First-principles data

compound  symmetry  case  functional  remark  result
zinc-blende SiGe  F-43m  Fe on Si's site, an ordered alloy, net spin 5 μB at charge -1 and 4 μB at charge -2  DD-r²SCAN  such values missed their lab check  vertical photoionization energy (electron release from charge -2) 0.12 eV; vertical emission energy if radiative (hole capture at charge -2) 0.98 eV; vertical photoionization energy (hole release from charge -1) 1.06 eV
single Zr atom on free-standing ML 1H-MoS2 with an in-plane S divacancy, both vacancies in the top face at adjacent sites  -  -  r²SCAN+rVV10  this method missed its lab check  binding energy (at its deepest site, against the free atom, positive if bound) 6.82 eV; energy relative to the free atom (at the transition state for passing through) -2.62 eV; energy relative to bulk Zr (at its deepest site) -0.87 eV; energy relative to bulk Zr (at the transition state for passing through) 3.33 eV; energy relative to an adatom on the pristine sheet (at its deepest site) -3.86 eV; energy relative to an adatom on the pristine sheet (at the transition state for passing through) 0.33 eV